Calculated properties

Calculations on the reaction C4H11O3Si* + H* → Si(nBu)(OH)3 at a full inhibitor layer of butyltrihydroxysilane (bound by Si(nBu)(OH)3 + OH* → SiC4H11O3* + H2O; 4.2 per nm²) on amorphous HfO2 with 6.7 OH/nm² (1.19 nm² cell) with transition-state theory on HSE06-D3(BJ)//r²SCAN+rVV10 (remark: r2SCAN+rVV10 missed its lab check on layers' densities and losses; one patch of a glass that a learned potential made; the loss may only thin the layer; the reference surface relaxed to a lower form) yield a log10 of the site-normalised net rate (s⁻¹) at 150 °C, parallel reactions not considered of -6.5, a log10 of the site-normalised net rate (s⁻¹) at 250 °C, parallel reactions not considered of -1.2, a log10 of the site-normalised net rate (s⁻¹) at 350 °C, parallel reactions not considered of 2.4 and a log10 of the site-normalised net rate (s⁻¹) at 450 °C, parallel reactions not considered of 5.0.